First-principles data

With MS-B86bl, we obtain for Ir_Rh in Hf₃Rh₂Co (space group P4/mmm) (Ir doping level: 12.5%) a near-Fermi-level density of states (DOS, window half-width ≈ 0.4 eV) of 0.726 states/eV per atom, a spin polarization near the Fermi level of 6.47 % and a max. atomic spin moment ms of 1.462 Bohr magnetons.
Calculations on Pt_Si (site 1 of 2) in two-layer pseudowollastonite (CaSiO₃) (1/6 substitution) with HSE06 yield a computed largest gap near EF of 2.306 eV, a computed occupied-unoccupied gap of 1.813 eV, a cell spin magnetic moment of 2 Bohr magnetons and a max. atomic spin moment ms of 0.770 Bohr magnetons.
With HSE06+D3(BJ), we obtain for As_S (site 1 of 4) in ZrTaMo₂S₈ (space group P6̄m2) (1/32 substitution) a near-Fermi-level density of states (DOS, window half-width ≈ 0.4 eV) of 0.211 states/eV per atom.
Calculations on Si substituting for Ge (site 1 of 3) in Ba2MgAu3Ge4 (space group P-4m2) (1 in 16) with PBEsol yield a near-Fermi-level density of states (DOS, window half-width ≈ 0.4 eV) of 0.369 states/eV per atom.
Calculations on the (112̄0) face of Mn₂AsSb (space group P6̄m2) (t_film = 3.7 Å) with HISS (remark: doubtful) yield a spin polarization near the Fermi level of 100 %.
Calculations on BaSrNi₂O₆ (space group P6̄m2) with RPA@r²SCAN yield an enthalpy of formation of -1.85 eV per atom.
With r²SCAN, we obtain for Cd4SnGe3As8 (space group C2) a crystallographic density Dx of 5.511 g cm⁻³, an average nearest-neighbor distance of 2.506 angstrom, an a of 8.524 angstrom, a lattice parameter b of 11.48 angstrom, a lattice constant c of 8.534 angstrom and a lattice parameter β (conventional cell) of 90.00 °.
Calculations on the (001) face of Ca₄Mg (space group P4̄2₁c) (t_film = 11.5 Å) with r²SCAN yield an average nearest-neighbor distance of 3.368 angstrom, a slab thickness between the outermost nuclei of 9.878 angstrom and a separation of the closest pair of atoms of 3.355 angstrom.
Calculations on the (100) face of Au₃Al₂ (space group Pnma) (t_film = 17.9 Å) with PET-OMat-S (machine-learned potential) yield a surface energy per unit area of 1.03 J m-2.
With SCAN, we obtain for BaSrNi₂Pb₆ (space group Amm2) (remark: doubtful: it includes the strain energy of another functional's geometry) an enthalpy of formation of -0.39 eV per atom.
Calculations on Fe_Cu (next to 4 Ag and 8 Al) in AgCu₃Al₁₂ (space group Fmmm) (1/6 substitution) with HSE03 yield a near-Fermi-level density of states (DOS, window half-width ≈ 0.4 eV) of 0.282 states/eV per atom.
Calculations on Hf_Zr (next to 8 In, 1 Mg and 3 Zr) in MgZr₅In₆ (space group P1̄) (1/10 substitution) with r²SCAN+SOC yield a near-Fermi-level density of states (DOS, window half-width ≈ 0.4 eV) of 0.543 states/eV per atom.